[DFT-r2SCAN] AlB2-type YB₂ (P6/mmm) (remark: doubtful): shear modulus (Hill average) = 157.4 GPa, Poisson's ratio (Hill average) = 0.142, longitudinal speed of sound in a polycrystal = 8.652 km/s, transverse speed of sound in a polycrystal = 5.590 km/s, elastic Debye temperature = 794.6 K
[DFT-PBEsol] beta-Sn, (001)-plane biaxial strain: +4.5%: density of states within about 0.2 eV of the Fermi level = 0.520 states/eV per atom, mean Fermi velocity = 12.52 10⁵ m/s, Drude plasma energy (mean over directions) = 9.202 eV, Drude plasma energy (in the basal plane) = 9.499 eV, Drude plasma energy (along c) = 8.579 eV, resistivity times mean free path, ρλ (mean over directions) = 7.927 10⁻¹⁶ Ω m²